Computed values

Within scalar-relativistic CCSD(T), an isolated pair of neutral Te and Bi atoms (lowest electronic state found, relative to the separate atoms) (remark: not checked against measurements) is found to have an interaction potential at an internuclear distance of 0.9 Å of 609.0 eV, an interaction potential at an internuclear distance of 1 Å of 387.6 eV and an interaction potential at an internuclear distance of 1.1 Å of 249.1 eV.

thermal ALD of Mo on Mo(110) from MoBr4, then HCHO (doses: 10 Pa for 2 s then 100 Pa for 10 s, with 5 s purges) was studied in a mean-field microkinetic model on rev-vdW-DF2 (worse than guessing on published processes) (remark: this model missed its lab check; saturation is unsure, as dense layers rebuild the surface; no growth of Mo, with solid C favoured; that may be false, as this functional puts deposition too far uphill), where its net Mo deposition per ALD cycle at 100 °C equals 0.00 atoms/nm², its net Mo deposition per ALD cycle at 200 °C equals 0.00 atoms/nm², its net Mo deposition per ALD cycle at 300 °C equals 0.00 atoms/nm² and its net Mo deposition per ALD cycle at 400 °C equals 0.00 atoms/nm².

Within r2SCAN ΔSCF on r2SCAN+rVV10 geometries, an Al atom (bonded to 3 I) of gaseous aluminium triiodide (AlI3) (isolated molecule) (remark: its lab check passed, but lacked some of these elements) is found to have an Al 2p3/2 CLS relative to Al coordinated to 3 Cl in an isolated AlCl3 molecule of -0.97 eV, an initial-state contribution to the Al 2p3/2 core-level shift relative to Al bonded to 3 Cl in gas-phase AlCl3 of 0.03 eV and a final-state relaxation contribution to the Al 2p3/2 chemical shift from aluminum bonded to 3 chlorine atoms in the free AlCl3 molecule of -1.00 eV.

Within r2SCAN+rVV10, Ru(EtCp)2 adsorbed on bare rutile TiO2(110) (molecular adsorption, coverage 0.87 nm⁻²) is found to have a deformation energy of the surface of 0.13 eV, an adsorbate contribution to the deformation energy of 0.10 eV, an adsorbate-surface interaction energy E_int at the adsorbed geometry of -1.41 eV and a nonlocal correlation contribution to the adsorption energy (dispersion) of -0.76 eV.

The reaction O-[C3H9Si]* + HfCp2Cl2 → O-Hf(C5H5)2Cl* + [C3H9Si]Cl (HfCp2Cl2 = dichlorobis(cyclopentadienyl)hafnium) at a full inhibitor layer of (dimethylamino)trimethylsilane (bound by SiMe3(NMe2) + H* → SiC3H9* + C2H7N; 2.5 per nm²) on amorphous HfO2 with 6.7 OH per nm² (1.19 nm² cell, gas at 10 Pa) was studied in transition-state theory on rev-vdW-DF2//r2SCAN+rVV10 (remark: not checked against measurements; a higher saddle may lie on the way; an unconfirmed saddle; one patch of a glass that a learned potential made; with estimated vibrations), where its base-10 logarithm of the per-site net rate in s⁻¹ at 150 °C, assuming no competing reactions equals -34.4, its base-10 logarithm of the per-site net rate in s⁻¹ at 250 °C, assuming no competing reactions equals -27.9 and its base-10 logarithm of the per-site net rate in s⁻¹ at 350 °C, assuming no competing reactions equals -23.5.

Within transition-state theory on r2SCAN+rVV10, bis(cyclopentadienyl)ruthenium adsorbed on a full inhibitor layer of (dimethylamino)trimethylsilane (bound by SiMe3(NMe2) → SiC5H14N* + ½ H2; 1.9 per nm²) on clean Ru(0001) surface (A = 1.57 nm², P = 10 Pa) (remark: not checked against measurements; with estimated vibrations) is found to have a log10 of the equilibrium fractional coverage by the intact molecule at 250 °C, ignoring reactions of -7.9.

Within rev-vdW-DF2//r2SCAN+rVV10, the etch step *Ga + *OH + HCl(g) → *Ga-Cl + H2O(g) (HCl turning OH into H2O) on GaN(0001) with OH (θ = 0.75) and H2O (θ = 0.25) coadsorbed on separate surface Ga atoms (periodic surface cell, 1.05 nm² in area) (remark: not checked against measurements; a better way to the gas may need less; other bonds change too; the polar slab has an unscreened field; the surface is metastable, as it has a lower form) is found to have a desorption energy of the gaseous reaction product of 0.37 eV.

the Sc–Hg pair (neutral atoms, isolated) (spin treatment: unrestricted, state: lowest found) was studied in scalar-relativistic r2SCAN, where its expectation value of S² at a separation of 1.3 Å equals 3.76, its expectation value of S² at a separation of 1.4 Å equals 3.76, its expectation value of S² at a separation of 1.5 Å equals 3.76, its expectation value of S² at a separation of 1.6 Å equals 3.76, its expectation value of S² at a separation of 1.8 Å equals 3.76 and its expectation value of S² at a separation of 2 Å equals 3.76.